Computed values

We ran RPBE on a (11-21)-oriented surface of molybdenum nickel phosphide MoNiP [P-62m] and found that its activation barrier Ea for dissociating gaseous CO on the surface, calculated with the RPBE functional is 0.25 eV, its ΔE‡(CO* dissociation, RPBE) is 1.96 eV, its DFT-RPBE transition state energy for dissociative chemisorption of CO is 0.25 eV, its non-dissociative CO adsorption energy with the RPBE functional is -1.71 eV and its RPBE energy of CO fragments coadsorbed on neighboring sites is -1.18 eV.
We ran RPBE on a (20-21)-oriented surface of scandium nickel ruthenium phosphide ScNi3Ru3P4 [P-6] and found that its activation barrier Ea for dissociating gaseous CO on the surface, calculated with the RPBE functional is 0.52 eV, its ΔE‡(CO* dissociation, RPBE) is 2.59 eV, its DFT-RPBE transition state energy for dissociative chemisorption of CO is 0.52 eV, its non-dissociative CO adsorption energy with the RPBE functional is -2.08 eV and its RPBE energy of CO fragments coadsorbed on neighboring sites is -0.17 eV.